DFT results

At the r2SCAN+D3(BJ) level, PoBiBr (P3m1) (under uniaxial strain of +3% in the [11-20] direction, other dimensions fixed) shows an electron effective mass of 0.15 m_e.
At the hybrid DFT (HSE06) level, NaCaLuH6 (P-6) (remark: doubtful) shows an electron effective mass of 1.02 m_e.
At the DFT-LDA level, Ag3P11 (Cm) (under 1.5 GPa) shows an electron effective mass of 0.48 m_e.
At the SCAN+rVV10 level, YSeF (C2/m) shows an electron effective mass of 0.70 m_e.
According to DFT (PBEsol), LaInCaTe3 (Cmcm) has an electron effective mass of 0.30 m_e.
At the r2SCAN+D3(BJ) level, C10H4N4S4 (P21/c) shows an electron effective mass of 3.11 m_e.
At the HISS level, RbIrS2 (P-3m1) shows an electron effective mass of 0.43 m_e.
According to DFT (r2SCAN), CaPb2Te3 (Immm) (+1% uniaxial deformation along [010]) has an electron effective mass of 0.18 m_e.
At the MS0 level, Cs4CdSc2Cl12 (R-3m) (remark: doubtful) shows an electron effective mass of 2.93 m_e.
At the AM05 level, Ca4Zr3TiO12 (P4/mmm) (under 2 GPa) shows an electron effective mass of 0.69 m_e.
According to TASK, C14H8Se2 (P21/c) (+2% biaxial strain in the (100) plane) has an electron effective mass of 2.57 m_e.
According to mBJ, CdHgZn3Se5 (Imm2) (+3% equibiaxial strain in (001), other strain components zero) has an electron effective mass of 0.17 m_e.
At the DFT (r2SCAN) level, MgSiO3 (P21/c) (+3% biaxial strain in the (100) plane) shows an electron effective mass of 0.44 m_e.
According to DFT (r2SCAN), Ba2SrSn2O7 (I4/mmm) (under 15 GPa) has an electron effective mass of 0.40 m_e.
According to DFT (PBEsol), Mg3Zn3S5Se (P1) (-1.2% uniaxial strain along [100]) has an electron effective mass of 0.20 m_e.
According to TM, TiZr2S5Se (Cm) (remark: doubtful) has an electron effective mass of 0.66 m_e.
According to r2SCAN+D3(BJ), C16H10HgN4O2 (P-1) (under 1.5 GPa) has an electron effective mass of 0.80 m_e.
At the DFT (PBEsol) level, Mg2Cd3S3Se2 (Imm2) shows an electron effective mass of 0.15 m_e.
At the hybrid DFT (HSE06) level, tetragonal AgInS2 (-0.5% uniaxial deformation along [110]) shows an electron effective mass of 0.16 m_e.
According to hybrid DFT (HSE06), MgMnSe2 (P-4m2) (ε_biax = -1% in the (001) plane) has an electron effective mass of 0.17 m_e.
As measured, Si3N4 (amorphous) has an electron mass of 0.5 m_e (film, approximate value). According to DFT (PBEsol), willemite-II Si3N4 (I-43d) (ε_biax = +1% in the (001) plane) has an electron effective mass of 0.58 m_e.
At the AM05 level, NaAuO2 (Cmcm) (under uniaxial strain of +3% in the [010] direction, other dimensions fixed) shows an electron effective mass of 0.76 m_e.
According to AM05, Sn5GeN8 (R-3m) has an electron effective mass of 0.10 m_e.
According to HSE06+D3, CSe2 (P42/mnm) (shear strain of +2.25% between the [110] and [001] directions) has an electron effective mass of 1.23 m_e.